Computed values

Cu2GeO4 (P42/mcm); hybrid DFT (HSE06); HSE06 mean altermagnetic band splitting 0.028 eV
Rh2O3(II)-type Fe2O3 (Pbcn); hybrid DFT (HSE06); HSE06 mean altermagnetic band splitting 0.051 eV
gamma-manganese oxyhydroxide; a test of r²SCAN+U's magnetic order (no splitting calculated); HSE06 mean altermagnetic band splitting 0.000 eV
rhombohedral manganese metastannate (R3c); hybrid DFT (HSE06); HSE06 mean altermagnetic band splitting 0.037 eV
tetragonal CoPd2F6 (P4_2/mnm); hybrid DFT (HSE06); HSE06 mean altermagnetic band splitting 0.047 eV
orthorhombic TiV2O6 (Fdd2); a test of r²SCAN+U's magnetic order (no splitting calculated) (remark: not an altermagnet); HSE06 mean altermagnetic band splitting 0.000 eV
LiVO2 (I41/amd); a test of r²SCAN+U's magnetic order (no splitting calculated); HSE06 mean altermagnetic band splitting 0.000 eV
orthorhombic Ni4RhTaO8 (Immm); hybrid DFT (HSE06); HSE06 mean altermagnetic band splitting 0.043 eV
monoclinic Sr2YbTaO6 (P2_1/c); hybrid DFT (HSE06); HSE06 mean altermagnetic band splitting 0.012 eV
tetragonal TaMo2O6 (P4_2nm); hybrid DFT (HSE06); HSE06 mean altermagnetic band splitting 0.102 eV
rhombohedral lanthanum cobaltite (R-3c); a test of r²SCAN+U's magnetic order (no splitting calculated) (remark: not an altermagnet); HSE06 mean altermagnetic band splitting 0.000 eV
Ta2VO6 (P42/mnm); a test of r²SCAN+U's magnetic order (no splitting calculated) (remark: not an altermagnet); HSE06 mean altermagnetic band splitting 0.000 eV
rhombohedral BiFeO3 (R3c); a study of an altermagnet's splitting in HSE06 (with r²SCAN+U's k-mesh correction) (remark: from a coarse k-mesh); HSE06 mean altermagnetic band splitting 0.052 eV
trigonal iron(II) sulfide (P321); hybrid DFT (HSE06); HSE06 mean altermagnetic band splitting 0.058 eV
Mn2O3 (C2/c); a test of r²SCAN+U's magnetic order (no splitting calculated); HSE06 mean altermagnetic band splitting 0.000 eV
orthorhombic nickel tellurite (Pnma); a study of an altermagnet's splitting in HSE06 (with r²SCAN+U's k-mesh correction) (remark: from a coarse k-mesh); HSE06 mean altermagnetic band splitting 0.027 eV
BaMnRuH6 (Cc); a test of r²SCAN's magnetic order (no splitting calculated) (remark: not an altermagnet); HSE06 mean altermagnetic band splitting 0.000 eV
tetragonal CoMnO4 (I4_1md); a test of r²SCAN's magnetic order (no splitting calculated); HSE06 mean altermagnetic band splitting 0.000 eV
orthorhombic VAsO4 (Pnma); a test of r²SCAN+U's magnetic order (no splitting calculated); HSE06 mean altermagnetic band splitting 0.000 eV
B8 manganese(II) oxide; a study of an altermagnet's splitting in HSE06 (with r²SCAN+U's k-mesh correction) (remark: from a coarse k-mesh); HSE06 mean altermagnetic band splitting 0.103 eV
inverse trirutile Cr2WO6; a test of r²SCAN+U's magnetic order (no splitting calculated); HSE06 mean altermagnetic band splitting 0.000 eV
LiRuO3 (R3c); hybrid DFT (HSE06); HSE06 mean altermagnetic band splitting 0.085 eV
monoclinic MnSO4·H2O (C2/c); a test of r²SCAN+U's magnetic order (no splitting calculated); HSE06 mean altermagnetic band splitting 0.000 eV
monoclinic Tb2Mn2O5 (Cm); a test of r²SCAN's magnetic order (no splitting calculated) (remark: not an altermagnet); HSE06 mean altermagnetic band splitting 0.000 eV